- the aqueous equilibrium [MoCl4(H2O)2] + Cl⁻ ⇌ [MoCl5(H2O)]⁻ + H2O: ωB97M-V/SMD//B3LYP-D4 with no outer waters (remark: this method missed its lab check; the method's mean absolute error on like measurements is 8.1 log units) common logarithm of the equilibrium binding constant at 25 °C 7.6, standard Gibbs free energy change for the reaction at 25 °C -43.1 kJ mol⁻¹
- Si (silicon) in Fd-3m, substitutional As on the Si site at the (111) extrinsic stacking fault, charge state +1, relative to its bulk site: HSE06 on r²SCAN geometries (VASP) (remark: not checked against measurements) site energy ΔE in a cubic (ABC) stacking environment, 1.2 Å from the central plane of the planar defect 0.018 eV, site energy at 2.0 Å from the fault center (hexagonal stacking) -0.016 eV
- In-Ga-Zn oxide (amorphous, 3:1:2 metal atomic ratio), O atom (bonded to 1 In and 2 Ga at 1.83 to 2.16 Å), defect-free, melt-quenched sample 7: r²SCAN with semicore states (remark: such values missed their lab check; a learned potential made the glass) C_Q(¹⁷O) 5.43 MHz
- ScAl in Pm-3m, interstitial oxygen atom (O_i), at 1 bar O2, assuming no compound formation: RPBE on rescaled r²SCAN geometries (remark: not checked against measurements; beyond the dilute limit, so only a formal value) log10 of the equilibrium concentration of dissolved O in atoms per host atom at 100 °C 50.7, log10 of the equilibrium concentration of dissolved O in atoms per host atom at 400 °C 26.1, log10 of the equilibrium concentration of dissolved O in atoms per host atom at 800 °C 14.8